Interstitial H at the Si core of the Lomer edge dislocation in SiC (F-43m) (Burgers vector 1/2⟨110⟩, line along ⟨110⟩, glide plane (001), core structure: 5/7 ring, one defect per 12.3 Å of line) was studied in DFT-r2SCAN (remark: this method missed its lab check in Si; the crystal between the cell's cores is strongly sheared), where its binding energy to the dislocation (positive if they attract, Fermi level 0.34 eV above the valence band) equals 2.23 eV and its binding energy to the dislocation (positive if they attract, Fermi level 1.66 eV above the valence band) equals 1.73 eV.